DFT results

Within r²SCAN, PbSc2TiO6 (space group R32) (pressurized to 6 GPa) is found to have a hole conductivity effective mass (directional harmonic mean) of 3.996 m_e.